Computed values

DFT-PBEsol predicts that GaIn2Sb3 (I-4m2, tetragonal) has a lowest Γ-point phonon frequency excluding acoustic modes (imaginary reported as negative) of 34.80 cm⁻¹.